Simulation summary

1. InGa3SeS3 (P3m1), neutral Cu interstitial, 32-atom cell, from the pure elements: PET-OMAD-S (machine-learned potential) (remark: doubtful: it includes the strain energy of another functional's geometry) E_f 1.03 eV
2. AlP (Imm2), neutral interstitial O, in-plane strain: -1% biaxial, plane: (110), cell size: 32 atoms, μ_Al at the Al-rich limit: r2SCAN (remark: doubtful: it includes the strain energy of another functional's geometry) E_f -1.81 eV
3. Ga4SeS3 (P3m1), neutral S vacancy (site 2 of 3), -0.8% biaxial (0001) strain, 32-atom supercell, elemental reference states: PBE (remark: doubtful: it includes the strain energy of another functional's geometry) E_f 2.80 eV
4. K3Au3Sb2 (R-3m), neutral K vacancy (14-fold site), 32-atom supercell, referenced to the pure elements: PBEsol (remark: doubtful) E_f 1.80 eV
5. Ti2Ni2AlSb (R3m), neutral Al vacancy, 24-atom supercell, referenced to the pure elements: PET-OMat-S (machine-learned potential) E_f 3.76 eV
6. Ge2SSe, neutral Ge vacancy (next to 2 S and 1 Se) in a sheet, 32-atom supercell, referenced to the pure elements: PBEsol E_f 0.91 eV
7. Ti6Ir7Al16 (Fm-3m), neutral Ti on the Al site (13-fold site), 29-atom supercell, referenced to the pure elements: r2SCAN E_f -0.21 eV
8. GeSi3O8 (Cmmm), neutral Ge on the Si site (site 1 of 2), 24-atom supercell, referenced to the pure elements: LDA (remark: doubtful: it includes the strain energy of another functional's geometry) E_f 3.77 eV
9. TiNb2MoN4 (Pmm2), neutral Nb vacancy (site 2 of 2), 32-atom cell, from the pure elements: MACE-MPA-0 (machine-learned potential) E_f 1.17 eV
10. ZnCo2S4 (Fd-3m), neutral Co interstitial, 28-atom cell, from the pure elements: revPBE (remark: doubtful: it includes the strain energy of another functional's geometry) E_f 2.26 eV
11. Zn2SnGeO6 (R3), neutral Ge vacancy, 40-atom cell, from the pure elements: PET-OMat-S+D3(BJ) (machine-learned potential) E_f 10.00 eV
12. Hg2Mg4Se3Te3 (P3m1), neutral Te on the Se site (site 1 of 3), 48-atom supercell, referenced to the pure elements: PBEsol E_f 0.33 eV